Computed values

r²SCAN predicts that PdAu14As (Amm2, orthorhombic) has a g(EF) of 0.35 per eV per atom.
r²SCAN predicts that PtAu4 (Cmmm, orthorhombic) has a g(EF) of 0.34 per eV per atom.
r²SCAN predicts that TiPd9In2 (P4/mmm) has a g(EF) of 0.55 per eV per atom.
r²SCAN predicts that Ti2Ta4W3 (P-3m1, trigonal) has a g(EF) of 0.88 per eV per atom.
r²SCAN gives Sc4NiIr2 (R-3m, rhombohedral) a g(EF) of 0.51 per eV per atom.
r2SCAN+rVV10 gives BaPtBi3 (Pmn2_1, orthorhombic) a g(EF) of 0.45 per eV per atom.
r2SCAN+U gives Bi2NiTeO8 (Cmmm, orthorhombic) a g(EF) of 0.20 per eV per atom.
r²SCAN gives Ti2V5W5 (P3m1) a g(EF) of 0.82 per eV per atom.
r2SCAN+rVV10 predicts that germanium monophosphide (R3m, rhombohedral) has a g(EF) of 0.012 per eV per atom.
r²SCAN predicts that CaPd4ZnSb2 (R-3m, rhombohedral) has a g(EF) of 0.43 per eV per atom.
r2SCAN+rVV10 gives Sn3SbTe2 (I4mm, tetragonal) a g(EF) of 0.33 per eV per atom.
r²SCAN gives Ti3NbN4 (Pm-3m, cubic) a g(EF) of 0.43 per eV per atom.
r²SCAN gives pentavanadium trisilicide (P6_3/mcm, hexagonal) a g(EF) of 0.56 per eV per atom.
r²SCAN predicts that Nb2AuSn (I4/mmm) has a g(EF) of 0.30 per eV per atom.
r²SCAN gives Sr3Pt3Zn8 (Immm, orthorhombic) a g(EF) of 0.41 per eV per atom.
r²SCAN gives chromium monoboride (Pnma, orthorhombic) a g(EF) of 0.87 per eV per atom.
r²SCAN predicts that Ca2Ir2Al (C2/c, monoclinic) has a g(EF) of 0.48 per eV per atom.
r²SCAN gives Sr3YPd8 (R3m) a g(EF) of 0.56 per eV per atom.
r²SCAN gives Sc2Ir5Sb (Pbam) a g(EF) of 0.45 per eV per atom.
r²SCAN gives Ag3Al4 (R-3m) a g(EF) of 0.29 per eV per atom.
r²SCAN predicts that Ti3Mn2Ga (P4/mmm, tetragonal) has a g(EF) of 0.45 per eV per atom.
r²SCAN gives Sr3Cu9Ga2 (Immm, orthorhombic) a g(EF) of 0.39 per eV per atom.
r²SCAN predicts that ScSnH (P-6m2) has a g(EF) of 0.22 per eV per atom.
r²SCAN predicts that SrMg6Ag6 (Immm, orthorhombic) has a g(EF) of 0.42 per eV per atom.